Calculated properties

r2SCAN gives an O atom (bonded to 4 Zn; 2.81 Å from the defect) at an O vacancy holding one H (charge +1; as H on metal; the missing O was bonded to 4 Zn; nearest metals Zn at 1.7 Å, Zn at 2.1 Å, Zn at 2.7 Å, Zn at 2.7 Å and Ga at 3.2 Å) in a-Ga-Zn-O (cation ratio Ga:Zn = 1:5) (remark: not checked against measurements; a learned potential made the glass; without the cell's charged background, about 0.2 eV higher per unit of positive charge; with the core hole its sign may differ) an initial-state O 1s core-level binding energy shift relative to the O average in the defect-free film of 0.04 eV and an initial-state O 1s core-level shift (CLS) from the same atom's binding energy in the pristine structure of 0.08 eV.

r2SCAN predicts that an O atom (bonded to 2 Ga and 1 Zn; 3.48 Å from the defect) at an O vacancy holding two H (charge 0; as two H on metals; the missing O was bonded to 2 Ga and 1 Zn; nearest metals Ga at 1.7 Å, Zn at 2.0 Å, Ga at 2.0 Å, Ga at 3.1 Å and In at 3.4 Å) in amorphous multicomponent oxide with In, Ga and Zn cations in a mole ratio of 1:3:2 (remark: not checked against measurements; a learned potential made the glass; with the core hole its sign may differ) has an initial-state O 1s core-level binding energy shift relative to the O average in the defect-free film of 0.42 eV and an initial-state O 1s core-level shift (CLS) from the same atom's binding energy in the pristine structure of 0.00 eV.